First-principles data

[r2SCAN+rVV10] α-cristobalite SiO2(101) with a single-silanol density of 4.9 nm⁻², reaction O-H* + Ti(OtBu)4 → O-Ti(OtBu)3* + tBuOH (first ligand exchange), computational cell spanning 1.63 nm^2: H-O distance at the transition state (a bond that the reaction forms) = 1.12 Å, Ti-O distance at the transition state (a bond that the reaction forms) = 2.34 Å, O-H distance at the transition state (a bond that the reaction breaks) = 1.30 Å, Ti-O distance at the transition state (a bond that the reaction breaks) = 1.99 Å, lower bound on the transition state's imaginary frequency = 290 cm-1